According to DFT (PBEsol), KZnP (P63/mmc) has a ΔHf of -0.45 eV atom⁻¹.